Calculated properties

r2SCAN meta-GGA run on Er2NdNa3S6 (C2/m) finished: nearest neighbours (Er–S) = 2.73 Å, nearest neighbours (Nd–S) = 2.83 Å, nearest neighbours (Na–S) = 2.86 Å